crystal, space group, method, remark, mixing energy relative to Cd4HgSeTe4 and Mg4HgSeTe4 in the I-4 structure [meV atom⁻¹]
Mg2Cd2HgSeTe4, #5, hybrid DFT (HSE06), doubtful: it includes the strain energy of another functional's geometry, 0.371